Crystal, System, Method, Remark, "Gibbs energy of the second transition state relative to the separated reactants (H transfer, 25 °C) [kJ/mol]"
HF₂⁻-mediated Si–N bond breaking in the Si(NH₂)₃-NHSiH₃ cluster model of silicon nitride in water, "microsolvated by 3 extra waters, 1 mol/L etchant, associative route", ωB97M-V/SMD//B3LYP-D4, "this method missed its lab check; in ωB97M-V/SMD it lies below a neighboring minimum, so is no barrier from that side", 28.8